First-principles data

Compound & Symmetry & Case & Method & Remark & Result \\
\hline
Y$_{2}$Cu$_{3}$GaGe$_{4}$ & P-4m2, No. 115 & neutral Y-on-Ge antisite (Y$_{\mathrm{Ge}}$) (site 2 of 3), 30-atom supercell & r2SCAN & - & DOS near E$_{F}$ (about ±0.4 eV) 0.333 states/eV per atom \\
Hf$_{3}$Pd$_{4}$Ge$_{2}$Si$_{2}$ & C2/m, No. 12 & neutral O in an interstitial position (O$_{\mathrm{i}}$), 33-atom supercell, referenced to the pure elements & vdW-DF-C09 & doubtful: it includes the strain energy of another functional's geometry & defect formation enthalpy ΔH$_{f}$ -2.65 eV \\
IrZn$_{2}$Ge & P6$_{3}$/mmc, No. 194 & (0001) facet, 4.1 Å thick film & r2SCAN & doubtful & workfunction 3.57 eV \\
Mo4Cr3 & I4/mmm & - & PBEsol & - & minimum optical phonon frequency ω$_{min}$ at the Γ point (imaginary modes negative) 86.06 cm-1 \\
UO3 & P212121 & (100) surface, 7.8 Å film & HSE06 & - & E$_{surf}$ 0.54 J/m² \\
ZrSnSe$_{4}$ & P2$_{1}$/m, No. 11 & - & LDA & - & directionally averaged hole effective mass (harmonic mean) 0.438 m0 \\
Sc4CoNi3 & P4/mmm & Al substituting for Ni (site 2 of 2), 1 in 12 & PBEsol & - & DOS near E$_{F}$ (about ±0.4 eV) 0.669 states/eV per atom; spin polarization ratio near the Fermi energy 1.32 %; largest single-site spin moment (m$_{max}$) 0.525 Bohr magnetons \\
Pd3Ge4 & R-3m & - & HSE06 & - & DOS near E$_{F}$ (about ±0.2 eV) 0.316 states/eV per atom \\
Ca3IrAl3Si2 & P-62m & (10-10) surface, 5.9 Å film & HISS+SOC & - & calculated bandgap energy 0.00 eV \\
GaSBr & Pmn2$_{1}$, No. 31 & two-dimensional (2D) nanosheet, number of layers: 2 & HISS+SOC & - & valence band maximum below the vacuum level 7.80 eV \\
HfTi$_{4}$Al$_{2}$C$_{3}$ & R3m, No. 160 & Zr dopant on a Hf site (Zr$_{\mathrm{Hf}}$), on 1 of 4 sublattice sites & r2SCAN & - & DOS near E$_{F}$ (about ±0.4 eV) 0.323 states/eV per atom \\
Pt$_{3}$TaTeSe$_{7}$ & - & neutral Te-on-Pt antisite (Te$_{\mathrm{Pt}}$) (next to 4 Se and 2 Te) in a sheet, 36-atom supercell & r2SCAN & - & DOS near E$_{F}$ (about ±0.4 eV) 0.307 states/eV per atom \\
BaNi$_{2}$Ga$_{2}$ & I4/mmm, No. 139 & (100) facet, 6.2 Å thick film & PBEsol & - & DOS near E$_{F}$ (about ±0.2 eV) 0.740 states/eV per atom \\
La2Rh2Zn & C2/c & - & r2SCAN & - & cell parameter a 10.21 angstrom; lattice constant b 5.568 angstrom; lattice parameter c 8.188 angstrom; volumetric mass density 8.289 g/cm^3; average distance from each atom to its closest neighbor 2.717 angstrom; conventional unit-cell parameter β 109.1 ° \\
hexagonal LaH$_{3}$O$_{3}$ & - & (0001) facet, 5.7 Å thick film & MS1 & - & electron affinity 1.09 eV \\
In$_{4}$Sn & C2/m, No. 12 & Al dopant on a Sn site (Al$_{\mathrm{Sn}}$), on 1 of 6 sublattice sites & PBEsol & doubtful: the k-mesh, or the interpolation on it, may be too coarse & cell parameter a 9.010 angstrom; lattice constant b 9.508 angstrom; lattice parameter c 6.235 angstrom \\
Ni2CuAl4 & R-3m & - & LDA & doubtful: it includes the strain energy of another functional's geometry & enthalpy of formation -0.49 eV per atom \\
Sr$_{2}$Pt$_{3}$Zn$_{6}$ & P-62m, No. 189 & (10-10) facet, 13.3 Å thick film & r2SCAN+SOC & - & workfunction 3.26 eV \\
Fe$_{2}$Co$_{3}$Ga & P-3m1, No. 164 & (10-10) facet, 10.3 Å thick film & PET-OMat-S (machine-learned potential) & - & E$_{surf}$ 2.37 J/m² \\
Ti2Pt3Cu3 & R32 & - & r2SCAN & - & calculated bandgap energy 0.00 eV \\
CuAl$_{2}$Ru$_{2}$ & P4/m, No. 83 & - & PET-OMat-S (machine-learned potential) & - & average volume per atom 13.5 A^3/atom \\
LuScNi$_{2}$Ga$_{4}$ & Amm2, No. 38 & - & PET-OMat-S (machine-learned potential) & - & average volume per atom 16.2 A^3/atom \\
Ni4AuAl3 & P4/mmm & - & HSE06 & - & DOS near E$_{F}$ (about ±0.4 eV) 0.365 states/eV per atom \\
Zn6S5Se & C2 & (100) surface, 5.7 Å film & HSE12 & doubtful: it includes the strain energy of another functional's geometry & E$_{surf}$ 0.52 J/m² \\
Y$_{2}$CoNiO$_{6}$ & R-3, No. 148 & Mg dopant on a Ni site (Mg$_{\mathrm{Ni}}$), on 1 of 4 sublattice sites & HSE06 & - & cell parameter a 5.392 angstrom; lattice parameter c 12.56 angstrom; average nearest-neighbor distance at the 6-coordinate dopant site 2.019 angstrom; ΔV$_{atom}$/V$_{atom}$ 0.178 % \\
Cr2As & P4/nmm & (100) surface, 5.2 Å film & LDA & doubtful & workfunction 4.51 eV \\
Ni$_{2}$Cu & I4$_{1}$/amd, No. 141 & (001) facet, 10.5 Å thick film & PBEsol & - & DOS near E$_{F}$ (about ±0.2 eV) 1.273 states/eV per atom; largest single-site spin moment (m$_{max}$) 0.606 Bohr magnetons \\
SrTe & P63/mmc & (11-20) surface, 11.5 Å film & PET-OMAD-S (machine-learned potential) & - & E$_{surf}$ 0.56 J/m² \\
VWPt6 & P-6m2 & neutral H_i, supercell of 24 atoms & SG4 & - & DOS near E$_{F}$ (about ±0.4 eV) 0.798 states/eV per atom \\
L12 Pt$_{3}$Sn & Pm-3m, No. 221 & Zn dopant on a Sn site (Zn$_{\mathrm{Sn}}$), 25% Zn-doped & r2SCAN & - & DOS near E$_{F}$ (about ±0.4 eV) 0.485 states/eV per atom \\
FePdSb$_{4}$ & P2$_{1}$/c, No. 14 & (010) facet, 12.7 Å thick film & TASK & - & DOS near E$_{F}$ (about ±0.2 eV) 0.341 states/eV per atom \\
MgCuAs & - & thin (11-20)-oriented layer, around 8 Å in thickness, indices relative to the ordered structure's axes, outermost Mg exchanged for Hg & HSEsol+SOC & - & calculated smallest valence-to-conduction band gap at the same k-point 0.701 eV \\